Computed values

| Crystal | System | Functional | Remark | ΔE_rxn of the bare slab with NH3, evolving H2O, per O exchanged for NH (negative if exothermic) [eV] |
|---|---|---|---|---|
| a free-standing (110) film of 6 cation layers cut from tetragonal (P42/nmc) HfO2 | indexed on a 3.6 × 3.6 × 5.2 Å cell, with 1 × (O replaced by NH) on each face per 26 Å² cell | HSE06 on r²SCAN+rVV10 geometries | not checked against measurements; the film left that phase as it relaxed, and what it became depends on the search; the bare film was held to its symmetry | 0.017 |